Calculated properties

Within r2SCAN meta-GGA, a neutral missing platinum atom in cubic HfFe₄Pt (space group F4̄3m, No. 216) (vs. pure elements, 24 atoms/cell) is found to have an energy of formation of 4.12 eV. A neutral Ge-on-Rh antisite in Y3RhGe3 (space group P-1) (28-atom cell, from the pure elements) was studied in PET-MAD-S 1.6 (machine-learned potential), where its energy of formation equals 1.42 eV. Within HSE06 hybrid DFT, orthorhombic In₄NPAs₂ (space group Pmm2, No. 25) (remark: doubtful: it includes the strain energy of another functional's geometry) is found to have an E_form of -0.14 eV per atom. A neutral missing silicon atom in trigonal Cs₂SiH₆ (space group P3̄m1, No. 164) (54 atoms/cell) was studied in B1WC, where its calculated maximum gap around the Fermi energy equals 2.812 eV and its calculated energy gap between occupied and unoccupied states equals 2.812 eV. Within WC, a neutral interstitial hydrogen atom in trigonal lithium hexafluorohafnate (Li₂HfF₆) (space group P3̄1m, No. 162) (27 atoms/cell) (remark: doubtful: the cell's symmetry or starting geometry may have kept it from a lower structure) is found to have a max. atomic spin moment ms of 0.263 Bohr magnetons. monoclinic Ba₂YInAg₂S₂Se₄ (space group C2/m, No. 12) was studied in AM05 (remark: doubtful: it includes the strain energy of another functional's geometry), where its E_form equals -1.24 eV per atom. Bismuth substituting for tellurium (site 4 of 4) in trigonal HfSnS₂Te₂ (space group P3m1, No. 156) (1 out of 12) was studied in SCAN+rVV10, where its DOS near EF (about ±0.4 eV) equals 0.331 states/eV per atom. The (010) surface of monoclinic LaBiO₂Se (space group P2₁/m, No. 11) (thickness t = 4.1 Å) was studied in mTASK, where its calculated minimum direct band gap equals 3.723 eV.